Computed values

Within RPBE//rev-vdW-DF2, the reaction HCOOH* → HCO* + OH* on Mo(110) precovered with 10.7 F per nm² (1.12 nm² cell) (remark: the layer has a lower arrangement that the search missed; the barrier may be too high, as the path starts above the reactants' lowest state; the layer rearranges into a higher form than its reference, and a lower one may exist; any barrier to entering the layer is left out) is found to have an Ea,app (from the gas-phase reactant) of 0.29 eV.